First-principles data

| formula | space group | system | method | remark | result |
|---|---|---|---|---|---|
| AlN | - | defect pair of a Hf-for-Al substitution and a Zr-for-Al substitution, charge +1, spin 1/2, about C1 symmetry, nucleus: Al with 4 N at 1.87 to 1.91 Å, 3.09 Å from the atom with the most spin | DFT-HSE06 | - | quadrupole coupling constant C_Q(²⁷Al) -3.24 MHz; η_Q 0.52; spin density integrated over the atom's Voronoi cell 0.066 electrons; PAW-sphere s spin population of the atom -0.001 electrons; p-orbital spin population in the atom's PAW sphere 0.005 electrons; d-orbital spin population in the atom's PAW sphere 0.008 electrons |
| α-Al₂O₃ | R-3c | defect pair of a Cl-for-O substitution and a Ge-for-Al substitution, charge -1, spin 1/2, about C1 symmetry, nucleus: Al with 6 O at 1.87 to 2.06 Å, 2.82 Å from the atom with the most spin | DFT-HSE06 | - | quadrupole coupling constant C_Q(²⁷Al) 3.03 MHz; η_Q 0.15; spin density integrated over the atom's Voronoi cell 0.064 electrons; PAW-sphere s spin population of the atom 0.005 electrons; p-orbital spin population in the atom's PAW sphere 0.009 electrons; d-orbital spin population in the atom's PAW sphere 0.007 electrons |
| HfO₂ | Pca2₁ | defect pair of an Al-for-Hf substitution and a Ta-for-Hf substitution, charge +1, spin 1/2, about C1 symmetry, nucleus: Al with 6 O at 1.91 to 1.99 Å, part of the defect, 1.95 Å from the atom with the most spin | DD-PBE0 on HSE06 geometries | the electron may be partly the host's own | quadrupole coupling constant C_Q(²⁷Al) 3.22 MHz; spin density integrated over the atom's Voronoi cell -0.009 electrons |